DFT results

With r²SCAN, we obtain for interstitial H near the interface of Al2O3 on In-terminated InAs(001) (1.0 Å into the InAs from interface 2, the lower cation-terminated (001) face of InAs against Al2O3, bonded to 1 O at charge +1, bonded to 1 In at charge -1) (remark: one site in one model; shallow levels aren't counted) a stable charge from the valence band maximum to the conduction band minimum of InAs of 1 e.
Calculations on interstitial H near the interface of HfO2 on In-terminated InAs(001) (2.1 Å into the InAs from interface 1, the upper cation-terminated (001) face of InAs against HfO2, bonded to 1 As at charge +1, bonded to 1 In at charge -1) with TASK (remark: one site in one model; shallow levels aren't counted) yield a stable charge from the valence band maximum to the conduction band minimum of InAs of 1 e.